| compound | symmetry | system | theory | remark | total spin moment per cell [μB] | max. atomic spin moment ms [μB] |
|---|---|---|---|---|---|---|
| rhombohedral GaAl5N6 | No. 146 | C substitutional on N (CN) (site 4 of 4), 4.17% C substitution | r2SCAN | - | 0.998 | 0.317 |
| HfSe2 | - | neutral Hf vacancy (VHf) in a sheet, calculated in a cell of 36 atoms | PBEsol | doubtful: the moment doesn't fit the electron count, so bands are partly filled on this k-mesh | 1.5 | 0.106 |
| trigonal ordered MoS0.25Se1.75 | No. 156 | neutral Se-on-Mo antisite (SeMo) (site 1 of 4), calculated in a cell of 36 atoms | r2SCAN+D3(BJ) | - | 0.083 | 0.033 |
| Mg3FeF8 | Cmmm | neutral F vacancy (site 1 of 3), 24-atom cell | PBE | - | 7 | 3.827 |